First-principles data

Within LAK + Landauer transport, Ru-decorated Σ5 (210)[001] symmetric tilt GB in face-centred cubic Ir (substitutional (Ir replaced), solute loading 6.05 atoms per nm²) (remark: the same calculation in r2SCAN missed its lab check on pure metals' clean boundaries; the solute hardly binds there; the solute's site lies off the boundary plane; may not be converged) is found to have an excess specific resistance relative to the clean boundary of 0.126 fΩ m², an area-normalized resistance of 0.611 fΩ m², a mean electron reflectivity of 55.2 % and a Landauer conductance per unit area of 0.9043 ×10¹⁵ S/m². Within PBEsol + Landauer transport, Ti at the Σ11 (113)[1-10] symmetric tilt grain boundary in bcc Mo (substituting for Mo, 1.01 solute atoms per nm²) (remark: the same calculation in r2SCAN missed its lab check on pure metals' clean boundaries; may not be converged) is found to have an excess specific resistance relative to the clean boundary of -0.007 fΩ m², an area-normalized resistance of 0.810 fΩ m², a mean electron reflectivity of 50.5 % and a Landauer conductance per unit area of 0.6236 ×10¹⁵ S/m². Cu at the (11-21)[1-100] symmetric tilt grain boundary in hcp Ru (substituting for Ru, 2.39 solute atoms per nm²) was studied in r2SCAN + Landauer transport (remark: this method missed its lab check on pure metals' clean boundaries; may not be converged), where its excess specific resistance relative to the clean boundary equals 0.089 fΩ m², its area-normalized resistance equals 0.485 fΩ m², its mean electron reflectivity equals 43.2 % and its Landauer conductance per unit area equals 0.8908 ×10¹⁵ S/m². interstitial H solute at the asymmetric 52.2° Σ75 (3 4̄ 0)/(2 1̄1 10) boundary in fcc Cu (site no. 18 of 151 in order of increasing energy from a machine-learning potential, 1.04 solutes per nm²) was studied in PBEsol + Landauer transport (remark: the same calculation in r2SCAN missed its lab check on pure metals' clean boundaries; may depend on the cell's size), where its excess specific resistance relative to the clean boundary equals 0.012 fΩ m², its area-normalized resistance equals 0.207 fΩ m², its mean electron reflectivity equals 19.5 % and its Landauer conductance per unit area equals 0.9414 ×10¹⁵ S/m². substitutional S on the Al site at the Σ5(310)[001] symmetric tilt grain boundary of CsCl-type RuAl (number of solute atoms per unit GB area = 3.55 nm⁻²) was studied in r2SCAN + Landauer transport (remark: this method missed its lab check on pure metals' clean boundaries; may not be converged), where its excess specific resistance relative to the clean boundary equals 0.13 fΩ m², its area-normalized resistance equals 2.52 fΩ m², its mean electron reflectivity equals 76.7 % and its Landauer conductance per unit area equals 0.3045 ×10¹⁵ S/m². Within LAK + Landauer transport, H occupying an interstitial site at the (131) twin boundary of C54-structured TiSi₂ (solute density 2.74 per nm², axis labels chosen so that a < b < c) (remark: the same calculation in r2SCAN missed its lab check on pure metals' clean boundaries; may not be converged) is found to have an excess specific resistance relative to the clean boundary of 0.060 fΩ m², an area-normalized resistance of 1.97 fΩ m², a mean electron reflectivity of 55.3 % and a Landauer conductance per unit area of 0.2805 ×10¹⁵ S/m². Within PBEsol + Landauer transport, Σ3 (112)[11̄0] symmetric tilt grain boundary of CsCl-structured NiAl with O in interstitial sites (number of solute atoms per unit GB area = 2.49 nm⁻²) (remark: the same calculation in r2SCAN missed its lab check on pure metals' clean boundaries) is found to have an excess specific resistance relative to the clean boundary of 0.248 fΩ m², an area-normalized resistance of 0.528 fΩ m², a mean electron reflectivity of 35.7 % and a Landauer conductance per unit area of 0.6754 ×10¹⁵ S/m². Within LAK + Landauer transport, O at the asymmetric 52.2° grain boundary (3 -4 0)/(2 -11 10) (Σ75) in fcc Rh (lowest arrangement found, 5.54 solute atoms per nm²) (remark: the same calculation in r2SCAN missed its lab check on pure metals' clean boundaries; the solute changed the boundary's structure) is found to have an excess specific resistance relative to the clean boundary of 0.141 fΩ m², an area-normalized resistance of 0.544 fΩ m², a 1 − T̄ for electrons incident from the (3 4̄ 0) grain (T̄ = mean transmission probability) of 56.2 %, a 1 − T̄ for electrons incident from the (2 1̄1 10) grain (T̄ = mean transmission probability) of 55.8 % and a Landauer conductance per unit area of 1.030 ×10¹⁵ S/m². Within LAK + Landauer transport, interstitial F at the (211) twin boundary in θ-CuAl2 (number of solute atoms per unit GB area = 1.36 nm⁻²) (remark: the same calculation in r2SCAN missed its lab check on pure metals' clean boundaries; may include another fault beside the boundary; may not be converged) is found to have an excess specific resistance relative to the clean boundary of 0.046 fΩ m², an area-normalized resistance of 0.993 fΩ m², a mean electron reflectivity of 48.1 % and a Landauer conductance per unit area of 0.4843 ×10¹⁵ S/m².